Computed values

formula, symmetry, theory, formation energy [eV per atom]
Ti-Li compound Ti2Li, P6_3/mmc, PET-OMat-S (machine-learned potential), 0.36
Ag-Cu-In compound AgCuIn2, Pmm2, MACE-MPA-0 (machine-learned potential), 0.10